gaseous MoO2I2 / PBE0-D3(BJ) / dipole moment 1.80 D / HOMO energy -8.28 eV / calculated HOMO-LUMO gap 4.35 eV / zero-point energy 21.2 kJ/mol / standard entropy at 298 K 374 J/(mol K)
gaseous SeMe(OSiMe3) / PBE0-D3(BJ) / dipole moment 1.48 D / HOMO energy -6.06 eV / calculated HOMO-LUMO gap 5.32 eV / zero-point energy 400.3 kJ/mol / standard entropy at 298 K 454 J/(mol K) / harmonic wavenumber of the strongest infrared band 919 cm-1
gaseous HfCl4(NMe3), name: tetrachloro(trimethylamine)hafnium / ωB97M-V without VV10//ωB97X-D3(BJ) / dipole moment 6.24 D
gaseous Ir(MeCp)2, name: bis(methylcyclopentadienyl)iridium / ωB97M-V without VV10//ωB97X-D3(BJ) / dipole moment 0.57 D